Computed values

ZrVSe4 (space group P2/m) by r2SCAN+D3(BJ) -> electronic DOS in a window of about ±0.2 eV centered on the Fermi energy 0.356 states/eV per atom, spin polarisation in the vicinity of the Fermi level 64.75 %, G_VRH 22.81 GPa, polycrystalline Young's modulus (Hill) 56.58 GPa, maximum local spin moment 1.454 μ_B, Poisson's ratio ν_H in the Hill approximation 0.240
(100) Sc₂Pt₅Zn surface (space group Pbam), film thickness 5.6 Å by r2SCAN+SOC -> electronic DOS in a window of about ±0.2 eV centered on the Fermi energy 0.401 states/eV per atom
Ta6WMo (space group I4/mmm), (100) surface, 9.1 Å film by HSE06 -> electronic DOS in a window of about ±0.2 eV centered on the Fermi energy 0.698 states/eV per atom
(110) PtSbSe surface (space group Pmn2₁), film thickness 9.6 Å by r2SCAN+D3(BJ) -> electronic DOS in a window of about ±0.2 eV centered on the Fermi energy 0.380 states/eV per atom
(100) ZrPd₂Cu surface (space group Pmmn), film thickness 9.1 Å by r2SCAN+rVV10 -> electronic DOS in a window of about ±0.2 eV centered on the Fermi energy 0.518 states/eV per atom
Sr3CaZn2 (space group P4/mmm) by PBEsol -> electronic DOS in a window of about ±0.2 eV centered on the Fermi energy 0.818 states/eV per atom, G_VRH 14.91 GPa, polycrystalline Young's modulus (Hill) 36.43 GPa, c11 42.00 GPa, c12 11.58 GPa, c13 13.31 GPa
(112̄0) EuGe2-type BaSi₂ surface, film thickness 10.1 Å by r2SCAN -> electronic DOS in a window of about ±0.2 eV centered on the Fermi energy 0.270 states/eV per atom
MoRhP (space group Pnma), (010) surface, 3.9 Å film by HSE06 -> electronic DOS in a window of about ±0.2 eV centered on the Fermi energy 0.787 states/eV per atom
(110) YZrZn₂ surface (space group P4/mmm), film thickness 4.8 Å by HISS -> electronic DOS in a window of about ±0.2 eV centered on the Fermi energy 0.919 states/eV per atom
Ni3CuSn3 (space group Cm), (010) surface, 4.0 Å film by r2SCAN -> electronic DOS in a window of about ±0.2 eV centered on the Fermi energy 0.855 states/eV per atom
(101̄0) Sc₃MnAl₃Si₂ surface (space group P6̄2m), film thickness 22.8 Å by HSE06 (remark: not the ground state) -> electronic DOS in a window of about ±0.2 eV centered on the Fermi energy 0.371 states/eV per atom, spin polarisation in the vicinity of the Fermi level -24.82 %, maximum local spin moment 3.521 μ_B
(110) V₄Pt₅Au surface (space group P4/mmm), film thickness 7.6 Å by vdW-DF3-opt2 -> electronic DOS in a window of about ±0.2 eV centered on the Fermi energy 1.253 states/eV per atom